Calculated properties

Crystal; Space group; Method; Computed direct band gap with SOC [eV]
orthorhombic (NO2)SbF6 (nitronium hexafluoroantimonate); Cmmm; r2SCAN+rVV10; 4.37
monoclinic Na2BiAsSe4; P2/m; r2SCAN+rVV10; 1.19
monoclinic NbIrSe4; Cm; r2SCAN+rVV10; 0.43
orthorhombic Ba2HfS4; Pnma; r2SCAN+rVV10; 2.82
InSnBr2F; P21/m; r2SCAN+rVV10; 2.46
monoclinic Na6ZnSn2; C2/m; r2SCAN; 0.46
rhombohedral CsTl2InF6; R-3m; r2SCAN; 4.83
triclinic K2Ca4USi4O16; P-1; r2SCAN; 2.22